According to PBEsol, ZnSiPAs (space group No. 160) has an electronic density of states near the Fermi level (within about 0.2 eV) of 0.281 states/eV per atom and an average vF of 4.434 10⁵ m/s. According to PBE, the (100) surface of CrB-type YSi (space group Cmcm) (4.3 Å film) has an electronic density of states near the Fermi level (within about 0.2 eV) of 0.658 states/eV per atom.